r²SCAN run on SrPt2S3 (P41212, No. 92) finished: distance between the nearest platinum and sulfur atoms = 2.27 Å, distance between the nearest strontium and sulfur atoms = 3.08 Å
r2SCAN+U run on Cr4O(PO4)2 (P21/c, No. 14) finished: distance between the nearest phosphorus and oxygen atoms = 1.51 Å, distance between the nearest chromium and oxygen atoms = 1.98 Å